{"formula": "NbIr", "sg": "#123", "case": "Na_Nb defect, 1 out of 16", "xc": "LDA", "remark": "doubtful: it includes the strain energy of another functional's geometry", "ΔE_sub [eV]": 2.9}
{"formula": "MgHfBi", "sg": "P4/nmm", "case": "(100) surface, 8.7 Å film", "xc": "optB88-vdW", "remark": "doubtful: it includes the strain energy of another functional's geometry", "surface energy γ [J/m2]": 1.1}
{"formula": "ordered Ba0.2Sr0.8O", "sg": "#12", "case": "(010) surface, 5.5 Å thick", "xc": "r²SCAN+D4", "IP [eV]": 2.9}
{"formula": "NiPS", "sg": "#14", "case": "(100) surface, 11.0 Å thick", "xc": "MACE-MPA-0 (machine-learned potential)", "surface energy γ [J/m2]": 0.2}
{"formula": "YHBrI", "sg": "#164", "case": "two-dimensional (2D) nanosheet, 1 layer thick", "xc": "HISS+SOC", "remark": "doubtful", "IP [eV]": 6.7}
{"formula": "MgAg2InF7 weberite", "case": "Ti_In defect, 1 out of 4", "xc": "r²SCAN+D3(BJ)-ATM", "ΔE_sub [eV]": -3.4}
{"formula": "Mg2Cd4Hg2AsTe7", "sg": "P1", "case": "far pair", "xc": "PBEsol", "computed largest Eg near the Fermi energy [eV]": 0.630, "computed HOMO-LUMO gap [eV]": 0.000}
{"formula": "Zr8C3N4", "sg": "#12", "case": "V_C⁰ defect (site 2 of 2), 30-atom simulation cell", "xc": "r2SCAN", "average nearest-neighbor outward relaxation at the defect site [Å]": 0.064, "largest atomic shift in the host crystal [Å]": 0.070}
{"formula": "Pt2AgTe3", "sg": "P-3m1", "case": "(0001) surface, 5.2 Å film", "xc": "r²SCAN+SOC", "E_vac − E_CBM [eV]": 4.2}
{"formula": "Rh4Zn3Sb", "sg": "#139", "case": "Cd_Sb defect, 1 out of 4", "xc": "r²SCAN+rVV10", "density of states within about 0.4 eV of the Fermi energy [states/eV per atom]": 0.297}
{"formula": "La3Pt2CuIn3", "sg": "#189", "case": "(10-10) surface, 13.3 Å thick", "xc": "AM05", "computed band gap [eV]": 0.0}
{"formula": "K2LiScCl6", "sg": "#87", "xc": "PBEsol", "lowest zone-centre optic mode frequency (negative when imaginary) [cm⁻¹]": 19.31}
{"formula": "YbCu2", "sg": "P63/mmc", "case": "neutral Cu vacancy (site 1 of 2), 36-atom cell", "xc": "r2SCAN", "average nearest-neighbor outward relaxation at the defect site [Å]": 0.024, "largest atomic shift in the host crystal [Å]": 0.035}
{"formula": "Sc2BiSbO8", "sg": "Cmmm", "xc": "PBEsol", "electron effective mass [mₑ]": 0.28}
{"formula": "Sc2O", "sg": "#141", "xc": "HSE06", "density of states within about 0.2 eV of the Fermi energy [states/eV per atom]": 0.311}
{"formula": "MgAuBiTe3", "sg": "#11", "xc": "PBEsol", "Debye temperature from elastic constants [K]": 141.9}
{"formula": "Cs2MgBr2Cl2", "sg": "I4/mmm", "xc": "MS1", "volume per atom [Å^3/atom]": 35}
{"formula": "ordered Mg0.2Zn0.8Pt", "sg": "#123", "xc": "PBEsol", "volume per atom [Å^3/atom]": 14}
{"formula": "Cu2ZnSiSTe3", "sg": "#8", "case": "Ga_Zn defect, 1 out of 4", "xc": "HSE06", "ΔE_sub [eV]": 1.2}
{"formula": "Nb2CSi", "sg": "#194", "xc": "PET-OMAD-S (machine-learned potential)", "lowest zone-centre optic mode frequency (negative when imaginary) [cm⁻¹]": 104.7}
{"formula": "wolframite-type ScNbO4", "case": "sodium at the scandium position, 1 out of 4", "xc": "SevenNet-0 (machine-learned potential)", "remark": "doubtful", "ΔE_sub [eV]": 8.5}
{"formula": "YAu2", "sg": "I4/mmm", "case": "(001) surface, 17.9 Å film", "xc": "HSEsol", "remark": "doubtful: it includes the strain energy of another functional's geometry", "surface energy γ [J/m2]": 1.5}
{"formula": "Rb2PdO2", "sg": "#71", "case": "(010) surface, 6.1 Å thick", "xc": "r²SCAN+D3(BJ)-ATM", "E_vac − E_CBM [eV]": 0.5}
{"formula": "GaAlSe3", "sg": "#36", "case": "two-dimensional (2D) nanosheet, 1 layer thick", "xc": "HISS+SOC", "E_vac − E_CBM [eV]": 3.7}
{"formula": "TaS2", "sg": "R-3m", "case": "Sc substituting for Ta, 14.3% Sc", "xc": "rVV10", "remark": "doubtful: the cells may differ in a second way, such as a distortion that only some of them made, so their differences needn't come from the stated change", "density of states within about 0.4 eV of the Fermi energy [states/eV per atom]": 0.349}
{"formula": "ordered BeGeP1.5Sb0.5", "sg": "#5", "xc": "PBEsol", "bulk modulus B [GPa]": 80}
{"formula": "chalcopyrite AgGaTe2", "case": "Nb_Ag defect, 25% Nb-doped", "xc": "r2SCAN", "lattice parameter along the a axis [Å]": 6.329, "unit-cell parameter c [Å]": 12.51, "average nearest-neighbor distance at the 4-coordinate dopant site [Å]": 2.680, "lattice volume change on a per-atom basis [%]": 2.182}
{"formula": "ScSbSe", "sg": "#129", "case": "(110) surface, 13.4 Å thick", "xc": "HSE06", "remark": "doubtful: it includes the strain energy of another functional's geometry", "surface energy γ [J/m2]": 0.4}
{"formula": "Sc2CoP", "sg": "#38", "xc": "PBEsol", "density of states within about 0.4 eV of the Fermi energy [states/eV per atom]": 0.709, "Voigt–Reuss–Hill shear modulus [GPa]": 62.67, "Hill Young's modulus EH [GPa]": 159.6, "ν_VRH": 0.273, "polycrystalline longitudinal elastic wave velocity vl [km s⁻¹]": 6.558, "vt (polycrystal) [km s⁻¹]": 3.663}
{"formula": "K2MgC2O6", "sg": "#166", "case": "Al_C defect, 1 out of 8", "xc": "BLYP", "remark": "doubtful: the moment doesn't fit the electron count, so bands are partly filled on this k-mesh", "computed largest Eg near the Fermi energy [eV]": 4.224, "computed HOMO-LUMO gap [eV]": 0.000}
{"formula": "Ir3Co", "sg": "Imm2", "case": "(100) surface, 5.4 Å film", "xc": "PBEsol", "E_vac − EF [eV]": 5.0}
{"formula": "La2Au4GaGe3", "sg": "#21", "case": "Sn_Ge defect (4-fold site), 1 out of 9", "xc": "optB88-vdW", "remark": "doubtful: it includes the strain energy of another functional's geometry", "ΔE_sub [eV]": 0.0}